Computed values

Crystal, System, Functional, Remark, Result
unsupported (011) nanosheet comprising 4 cationic layers of orthorhombic Pca21-ZrO2, "polarization along c, 1 OH⁻ adsorbed on the positive surface and 1 H⁺ on the negative surface per 38 Å² cell", r²SCAN on r²SCAN+rVV10 geometries, not checked against measurements, "surface energy (mean of both faces, relative to the crystal and free H2O at 0 K) 1.03 J/m²; energy relative to the bulk monoclinic (P21/c) phase and free H2O at 0 K 658.3 meV per cation; energy of the crystal that it was cut from relative to the bulk monoclinic (P21/c) phase 50.0 meV per cation"
"substrate-free HfO2 film 4 cation layers thick, cut parallel to the (110) plane of the non-polar Pbcn crystal", "indexed in a 4.9 × 5.7 × 5.2 Å basis, double-sided H2O adsorption, 3 per side per 39 Å² cell", LDA on r²SCAN+rVV10 geometries, the same calculation in r2SCAN+rVV10 missed its lab check, "surface energy (mean of both faces, relative to the crystal and free H2O at 0 K) -0.59 J/m²; energy change from the bare film (per H2O taken up, negative if favorable) -1.800 eV"